Simulation summary

DFT-HSE06 run on diamond cubic Si [Fd-3m], Al on Si's site next to interstitial Fe, charge 0, spin 3/2, about Cs symmetry, nucleus: Si with 4 Si at 2.35 to 2.39 Å and 1 Fe at 2.80 Å, 2.8 Å from the atom with the most spin finished: atomic spin population (Voronoi partitioning) = -0.017 electrons, l = 0 projected spin population in the atom's PAW sphere = 0.001 electrons, l = 1 component of the spin population in the atom's PAW sphere = -0.009 electrons, atomic d spin population ρ_d (PAW sphere) = 0.002 electrons
r²SCAN on HSE06 geometries run on 4H-SiC, Ga_Si center, 4H polytype, charge 0, spin 1/2, on the hexagonal site of Si, about C1 symmetry, nucleus: C with 3 Si at 1.85 to 1.87 Å and 1 Ga at 2.06 Å, with the most spin finished: atomic spin population (Voronoi partitioning) = 0.149 electrons